| compound | space group | case | method | remark | energy measured from that of the P6̄m2 ordering with an unlike-pair fraction of 40% [meV/atom] |
|---|---|---|---|---|---|
| HfTaNb2N4 | P3m1 | P3m1 order with 10% unlike pairs | DFT-PBEsol | doubtful: it includes the strain energy of another functional's geometry | 2.665 |